Simulation summary

When intermetallic Mg₂Cu₇Al₁₂ (P-6) is calculated with DFT (r2SCAN), the Im ε_inter at ħω = 3 eV is 16 and the Im ε_inter at ħω = 5 eV is 4.6. We ran DFT (r2SCAN) on CaPtAl₂Si (calcium platinum aluminum silicide) (I4mm) and found that its average atomic basin volume of calcium from Bader analysis is 13.3 Å3, its average atomic basin volume of platinum from Bader analysis is 34.9 Å3, its average atomic basin volume of aluminum from Bader analysis is 7.8 Å3 and its average atomic basin volume of silicon from Bader analysis is 28.6 Å3.